DFT results

compound  symmetry  functional  remark  energy of mixing from ZnSe and HgSe in the F-43m structure [meV/atom]
Hg3ZnSe4  P-43m, No. 215  DFT-HSE06  doubtful: it includes the strain energy of another functional's geometry  14.88